Simulation summary

Within r²SCAN molecular dynamics, the recoil ejection of Hf from the surface of hydroxylated monoclinic HfO2(001), with 7.6 bridging OH per nm², then modified (OH replaced by F: 5.7 per nm²) (kick along the outward normal to the Hf atom, which has 4 Hf-O and 2 Hf-F bonds to the surface and lies 1.16 Å below the highest atom, 1.06 nm² cell at 0 K, one trajectory after a recoil of 21.52 eV, the departing fragment being the kicked atoms with any ligands that hung on them, less any that have broken away) (remark: may be off, as the trajectory didn't conserve energy well) is found to have a μ of the departing fragment within its integration spheres at 110.8 fs of 0.00 μB, a μ of the departing fragment within its integration spheres at 136.04 fs of 0.00 μB, a μ of the departing fragment within its integration spheres at 166 fs of 0.00 μB, a μ of the departing fragment within its integration spheres at 191.5 fs of 0.00 μB, a μ of the departing fragment within its integration spheres at 221.5 fs of 0.00 μB and a μ of the departing fragment within its integration spheres at 253 fs of 0.00 μB.